Computed values

Task: estimate the PBEsol on HSE06 geometries result for Si on Ga's site next to a vacancy of Ga in zinc-blende GaAs [F-43m] (charge 0, spin 1, about C1 symmetry, nucleus: As with 4 Ga at 2.45 to 2.48 Å, 4.02 Å from the atom with the most spin) (remark: the ground state is unsure; the isotropic part lacks core polarization; in a test radical the isotropic part was over 25% off the all-electron value).
Answer: ⁷⁵As isotropic hyperfine coupling constant a_iso 10.3 MHz and ⁷⁵As dipolar hyperfine coupling A_dip (A∥ = A_iso + 2A_dip) 7.24 MHz